Computed values

Crystal & Symmetry & Functional & Result \\
\hline
Zn$_{16}$PtY$_2$ & R3m & r²SCAN & imaginary part of the dielectric constant due to interband transitions at 3 eV 18; imaginary part of the dielectric constant due to interband transitions at 5 eV 6.7 \\
Zn$_{20}$Fe$_2$Zr & Fd$\bar{3}$m & r²SCAN & formation energy from the elements -0.12 eV/atom \\
SrSc4Zn5 & P4/mmm & r²SCAN & width of the hyperbolic frequency range 0.00 eV; interband ε$_2$ averaged over 800–2500 nm 24 \\
SnPd$_3$Te & Pmmn & HSE06 & calculated band gap 0.00 eV \\
CoV3Sb2(PO4)6 & P1 & r2SCAN+U shifted to the HSE06 gap & calculated energy difference ΔE (absorption onset minus band gap) 0.02 eV; direct optical absorption onset E$_{onset}$ at 10 μm⁻¹ 1.60 eV; α$_{direct}$ at λ = 589 nm 0.00 per μm; ideal PCE at 0.5 μm absorber thickness (direct transitions only) 15.6 % \\
V$_3$IrO$_9$ & C2/c & r2SCAN+U & C46 3.9 GPa \\
GaTl$_2$Br$_3$ & Immm & r2SCAN+SOC & spin splitting of the valence band 0.00 meV; spin-splitting parameter α of the valence band 0.00 eV Å; conduction-band spin splitting Δ$_c$ 0.00 meV; spin-splitting parameter α of the conduction band 0.00 eV Å \\
Co$_4$CaAs$_{12}$ & Im$\bar{3}$ & r²SCAN & saturation magnetization 0.078 T; DOS spin polarization at E$_F$ 67 % \\